Calculated properties

[r2SCAN+rVV10] lone V ad-atom on Rh(110) (remark: this method missed its lab check on metal adatoms; the adatom is metastable, as it's lower once it enters or rearranges the surface; functionals disagree on its spin; the slab's magnetism may be an artefact): adatom binding energy relative to the free atom (negative = bound) = -5.306 eV
[DFT (PBEsol)] lone Pt ad-atom on W(211) (remark: the same calculation in r2SCAN+rVV10 missed its lab check on metal adatoms): adatom binding energy relative to the free atom (negative = bound) = -7.411 eV